Simulation summary

When Lu₂Cd₃S₆ (C2/m) is calculated with r2SCAN+rVV10, the volume is 21.9 Å³/atom.
We ran DFT (PBE) on Rb₃MnO₄ (I4̄2m) and found that its density is 3.59 g/cm³ and its cohesive energy is 3.99 eV/atom.
We ran r2SCAN, on the structure from r2SCAN+rVV10, of the electrons alone, at long wavelengths on sulvanite copper niobium sulfide (P4̄3m) and found that its refractive index in r2SCAN is 2.509 and its birefringence in r2SCAN is 0.000.
When MgMnO3 (R-3) is calculated with r2SCAN+U, the density is 4.37 g/cm³ and the energy above competing phases is -13 meV/atom.
We ran r2SCAN+rVV10 on Li₅BO₄ (Aea2) and found that its density is 2.31 g/cm³ and its cohesive energy is 4.79 eV/atom.
When K₃HS (P2₁/m) is calculated with a fit to the RPA's screening (on r2SCAN's bands), the inverse range of the screening is 1.14 Å⁻¹.
We ran r2SCAN meta-GGA on GdAsS (Pnma) and found that its density is 6.85 g/cm³, its energy above competing phases is -78 meV/atom, its cohesive energy is 5.06 eV/atom and its states at Fermi level is 0.00 per eV per atom.
When Pb(OH)Cl (C2/m) is calculated with r2SCAN+rVV10, the energy of formation is -1.33 eV/atom. In experiments on Pb(OH)Cl (laurionite, Pnma), the formation enthalpy is -110.1 kcal/mol.
We ran r2SCAN+U on MnWCl5 (P-6) and found that its volume is 31.0 Å³/atom.
When BaAl₂GeS₆ (P1) is calculated with r2SCANh, the calculated band gap is 3.91 eV.
We ran r2SCAN+rVV10 on LaNdSiS (I4̄m2) and found that its volume is 26.8 Å³/atom.
We ran r2SCAN meta-GGA on ErAuIn (P-62m) and found that its energy of formation is -0.86 eV/atom.
We ran r2SCAN meta-GGA on LaInGaH (P6̄m2) and found that its density is 6.71 g/cm³, its cohesive energy is 3.46 eV/atom and its states at Fermi level is 0.04 per eV per atom.
When LuPaIr2 (Amm2) is calculated with DFT (PBE), the density is 15.79 g/cm³, the energy above competing phases is -12 meV/atom, the cohesive energy is 7.35 eV/atom and the states at Fermi level is 0.86 per eV per atom.
We ran r2SCAN+rVV10 on Ga2SnGe2Te3 (R3m) and found that its energy of formation is -0.25 eV/atom.
We ran r2SCAN meta-GGA on LiPdSi (P4/nmm) and found that its net moment is 0.00 μB/atom.
We ran DFT (PBE) on Ce₃TiP₅ (P6₃/mcm) and found that its energy of formation is -1.30 eV/atom.
We ran r2SCAN meta-GGA on AgIrF6 (R-3) and found that its largest atomic moment is 0.81 μB, its magnetisation is 0.20 T, its size of the spin polarisation at Fermi level is 100 % and its lead of parallel spins over the best other order is 1 meV per magnetic atom.
We ran r2SCAN+rVV10 on Cu₂CdCl₄ (I4̄) and found that its energy of formation is -0.90 eV/atom.
We ran r2SCAN meta-GGA on NaLiBeF4 (P-3m1) and found that its net moment is 0.00 μB/atom.
When arsenic trioxide (As₂O₃) (P2₁/c) is calculated with DFT (PBE), the energy of formation is -1.19 eV/atom. As measured, As2O3 (cubic, senarmontite type, Fd-3m) has a formation enthalpy of -1.356 eV/atom (298 K).
We ran r2SCAN meta-GGA on ZrPdAgIn (F4̄3m) and found that its bulk modulus is 134 GPa.
When MgV₂H₆ (I4/mmm) is calculated with r2SCAN meta-GGA, the density is 3.44 g/cm³, the energy above competing phases is 16 meV/atom, the cohesive energy is 3.05 eV/atom and the states at Fermi level is 0.02 per eV per atom.
When LaGdFe2O6 (Pmc21) is calculated with r2SCAN+U, the calculated band gap is 2.69 eV.
When BaAg₂Hg₂O₄ (P4/nbm) is calculated with r2SCAN+rVV10, the energy of formation is -0.98 eV/atom.
We ran r2SCAN meta-GGA on BaCa3O4 (Pm-3m) and found that its calculated least direct gap is 2.75 eV.
When NiMnCl₄ (Fdd2) is calculated with r2SCAN+U, the energy of formation is -1.29 eV/atom.
When BeB₅Se (C2/m) is calculated with HSE06 hybrid DFT, the calculated band gap is 0.00 eV.
When KNiCrF₆ (F4̄3m) (start: HSE06) is calculated with spin-polarised G0W0 from HSE06, the margin from the conduction edge up to the lowest empty d level by G0W0 from HSE06 is 0.00 eV.
When CsYCd₃Te₅ (R3m) is calculated with r2SCAN meta-GGA, the volume is 37.2 Å³/atom.
When Ba₃Ni₂TaO₉ (Cm) is calculated with r2SCAN+U, the calculated band gap is 1.02 eV.
When Mn₃O₅ (C2/c) is calculated with r2SCAN+U, the volume is 10.2 Å³/atom.